Computed values

## clean Cu2O(111) slab, surface Cu atom (bonded to 2 O, and to Cl of the adsorbate; 0.5 Å below the adsorbate-free surface's top heavy atom) beside reacted Si2Cl6 (split into Cl4Si2 (on Cu and O) and 2 × Cl (on Cu)), coverage 0.81 × 10¹⁴ cm⁻²
r2SCAN+rVV10 results
remark: another termination may be more stable; the surface is metastable, as it has a lower form; other products may be lower
shortest bond length Cu-O: 1.89 Å
longest bond length Cu-O: 1.90 Å
bond length Cu-Cl (to the adsorbate): 2.55 Å